Simulation summary

* CuSrCaO3 in Imm2: DFT-LDA density of states within about 0.2 eV of the Fermi level 0.114 states/eV per atom